First-principles data

* AlCo2ScC [Cmcm]: r²SCAN imaginary part of the interband dielectric function at 0.5 eV 51, imaginary part of the interband dielectric function at 0.75 eV 24, imaginary part of the interband dielectric function at 1 eV 29, imaginary part of the interband dielectric function at 1.25 eV 24, imaginary part of the interband dielectric function at 1.5 eV 22, imaginary part of the interband dielectric function at 2 eV 17
* Ga3Pt2Mg4 [C2/m]: r²SCAN imaginary part of the interband dielectric function at 3 eV 12, imaginary part of the interband dielectric function at 5 eV 6.0
* Zn5Cu [Amm2]: r²SCAN imaginary part of the interband dielectric function at 3 eV 18, imaginary part of the interband dielectric function at 5 eV 3.5
* InPd2Y [P63/mmc]: r²SCAN imaginary part of the interband dielectric function at 3 eV 8.8, imaginary part of the interband dielectric function at 5 eV 7.1